DFT results

ZrVSe2Te2, two-dimensional crystal / DFT-LDA (remark: doubtful) / largest spin moment on one atom 0.728 μB
cubic HfCu5 (F-43m), at 10 GPa / DFT (PBE) / lattice constant a 6.751 Å / density 10.71 g/cm³ / mean distance to the nearest neighbour 2.516 Å
rock-salt BaTe (Fm-3m), -1.2% uniaxial strain along [001] / PET-OMat-S (machine-learned potential) / energy relative to the unstrained cell 1.350 meV/atom / uniaxial stress, positive in tension -0.826 GPa
Hf4Al2CN (P-3m1), +1.5% biaxial strain in the (0001) plane, other dimensions held / DFT (PBE) / theoretical band gap 0.00 eV
monoclinic GeTi5C5Sn (Cm) / DFT (PBEsol) / mean distance from the Ti site to its first shell of neighbours 2.170 Å
rhombohedral AgBiO2 (R-3m) / DFT (PBEsol) / lowest optical phonon at the zone centre (negative if imaginary) 47.40 cm⁻¹
B4 MgO / MACE-MPA-0 (machine-learned potential) / formation energy -2.76 eV per atom [experiment: MgO (Fm-3m): formation enthalpy -601.6 kJ/mol]
rock-salt AgCl (Fm-3m), at 2 GPa / DFT (PBE) / theoretical smallest direct gap 3.120 eV [experiment: AgCl (Fm-3m) at ambient pressure: smallest direct gap 5.15 eV (single crystal, direct transition at zone centre)]
SnSi2O6 (C222) / SevenNet-0+D3(BJ) (machine-learned potential) / formation energy -2.34 eV per atom
zinc-blende ZnSe (F-43m), +2% biaxial strain in the (111) plane, other dimensions held / DFT (PBE) / energy relative to the unstrained cell 7.224 meV/atom / mean in-plane stress, positive in tension 2.507 GPa
tetragonal Mg5ZnSe6 (P4/mmm) / DFT (PBEsol) / hole mass (harmonic mean over directions) 0.463 m_e / shear modulus (Hill average) 44.35 GPa / Young's modulus (Hill average) 109.1 GPa / elastic constant C11 126.5 GPa / elastic constant C12 38.58 GPa
Al2PAs (R3m), +1% biaxial strain in the (0001) plane / GFN1-xTB (tight binding) / volume 21.8 Å³ per atom